First-principles data

According to transition-state theory on optB88-vdW//r²SCAN+rVV10 (no better than guessing on published processes), the initial uptake of tricarbonyl(trimethylenemethane)ruthenium after the inhibitor trimethoxy(propyl)silane (100 Pa; a full layer wherever it stays) on bare Pt(111) as against amorphous SiO2 with 4.1 × 10¹⁴ OH/cm² (precursor supplied at 10 Pa) (remark: r2SCAN+rVV10 missed its lab check on sticking probabilities; first steps on ideal surfaces, not a film's selectivity; one patch of a glass that a learned potential made; the reference surface relaxed to a lower form; the slab has a lower form; this approach missed its lab check on selectivity; uptake on Pt(111) is rough) has a log10 of the Pt(111)/SiO2 uptake rate ratio at 250 °C of 16.1 and a log10 of the Pt(111)/SiO2 uptake rate ratio at 350 °C of 14.4.